Computed values

Q: What does PBE0@PBE give for a sheet of 2H-SnS2 (space group P-3m1) (4 layers)?
A: The ionization energy is 7.60 eV.
In experiments on SnS2 (P-3m1), the ionisation energy is 6.44 eV (single crystal, 300 K, slight surface contamination, possible band bending, XPS).

Task: estimate the PBE+D3(BJ) result for the (0 1 0) GaAlSb2 surface (space group Pmc2_1) (15.2 Å thin film).
Answer: E_vac − E_CBM 3.79 eV

Task: estimate the GGA-PBE result for the (11-20) surface of SrGaAl2Si (space group P-3m1) (6.3 Å film).
Answer: workfunction 3.48 eV

Q: What does PET-MAD-S 1.6 (machine-learned potential) give for MgCdZnHgTe4 (space group Aem2)?
A: The volume is 33.1 Å³/atom.

Task: estimate the GGA-PBEsol result for Ta3C2P (space group R32).
Answer: formation energy -0.28 eV/atom

Q: What does GGA-PBEsol give for the (11-20) In2GaAs3 surface (space group P3m1) (8.4 Å thin film)?
A: The calculated bandgap energy is 0.96 eV.

Task: estimate the GGA-PBE result for InAlAsBi (space group R3m).
Answer: C44 20.06 GPa, polycrystalline Poisson's ratio ν (Hill average) 0.274, polycrystalline P-wave velocity 3.598 km/s, transverse acoustic velocity v_T in polycrystalline form 2.008 km/s and Debye temperature Θ_D from the average sound velocity 211.2 K

Q: What does PW91 give for Sr3ZrHfSnO9 (space group Amm2) (remark: doubtful)?
A: The direction-averaged hole mass m_h (harmonic mean) is 1.229 m_e.